First-principles data

SCAN gives NbPt2 (space group I4/mmm) a density of states within about 0.2 eV of the Fermi level of 0.424 states/eV per atom and a mean Fermi velocity of 5.095 10⁵ m/s.
r²SCAN-L gives half-Heusler MgPtSb a density of states within about 0.2 eV of the Fermi level of 0.422 states/eV per atom and a mean Fermi velocity of 7.879 10⁵ m/s.
r²SCAN gives hexagonal Al2 La1 Pd4 Y1 (space group P-6m2, hexagonal) a density of states within about 0.2 eV of the Fermi level of 0.505 states/eV per atom.
BEEF-vdW predicts that Hf5Mo (space group Cmmm) has a density of states within about 0.2 eV of the Fermi level of 1.064 states/eV per atom.